DFT results

Y3Sc3Al2N8 (R3m)
functional: PET-OMAD-S (machine-learned potential)
bulk modulus B_0: 191 GPa